Within HISS, At₆F₃La₂Y (space group Cm) (remark: doubtful: it includes the strain energy of another functional's geometry) is found to have an energy of mixing ΔE_mix (reference states: LaFAt₂ and YFAt₂, both in space group R3m) of 4.050 meV per atom.